Calculated properties

crystal  space group  system  method  remark  result
YWB4  Pbam  B monovacancy, Wyckoff site 4h, x = 0.21, y = 0.81, z = 0.5  DD-RSH-CAM  further charges may be stable  transition level above valence band (+1/0) 0.12 eV; transition level below conduction band (+1/0) 0.21 eV
Ba2NH  R-3m  La on the Ba site  r2SCAN with HSE06 band edges  further charges may be stable  transition level above valence band (+1/0) 1.98 eV
InF3  R-3c  interstitial Cu  r2SCAN with HSE06 band edges  further charges may be stable  transition level above valence band (+3/+2) 0.88 eV
ZnO  -  C on the Zn site  r2SCAN with HSE06 band edges  further charges may be stable  transition level above valence band (+2/+1) 2.40 eV; transition level below conduction band (+2/+1) 0.13 eV; transition level above valence band (+1/0) 2.49 eV
NaCuTiS3  Pnma  Ho on the Na site  DD-RSH-CAM  further charges may be stable; 4f levels left out  transition level above valence band (+2/+1) 0.87 eV; transition level below conduction band (+2/+1) 0.36 eV
Sr3Ta6Si4O26  P-62m  Ta vacancy  DD-RSH-CAM  -  transition level above valence band (+3/+2) 1.96 eV
rock-salt CdO  -  Cd monovacancy  hybrid DFT (HSE06)  -  transition level above valence band (+3/+2) 0.18 eV; transition level below conduction band (+3/+2) 0.72 eV
TbSF  P4/nmm  vanadium on the Tb site  hybrid DFT (HSE06)  4f levels left out  transition level above valence band (+1/0) 0.10 eV; transition level below conduction band (+1/0) 2.07 eV; transition level above valence band (0/-1) 1.25 eV; transition level below conduction band (0/-1) 0.93 eV